A Zr atom (bonded to 6 O at 1.92 to 2.25 Å; 2.2 Å from the defect's centre; 4.7 Å into the amorphous Hf0.5Zr0.5O2 from the other interface) at an O vacancy (charge +2; 5.6 Å into the amorphous Hf0.5Zr0.5O2 from the interface) in a stack of a-Hf0.5Zr0.5O2-coated a-SiO2 was studied in HSE06 ΔSCF (remark: atoms' shifts narrowly missed their lab check; one small model of the interface; includes a wider rearrangement of the stack), where its core-level Zr 3d binding-energy shift (relative to the mean line inside the amorphous Hf0.5Zr0.5O2 without the defect) equals 0.25 eV.
C on O's site next to Sr on Hf's site in HfZrO4 (Pc) (polar orthorhombic phase, Hf and Zr in alternate (001) planes, charge 0, on the O site with 2 Zr at 2.04 to 2.16 Å and 1 Hf at 2.13 Å, atom: Zr with 6 O at 2.03 to 2.29 Å and 1 C at 2.12 Å, 2.1 Å from the defect) was studied in HSE06 ΔSCF on r²SCAN geometries (remark: such values missed their lab check, which had only other elements), where its core-level Zr 3d binding-energy shift (relative to the perfect crystal) equals -1.24 eV.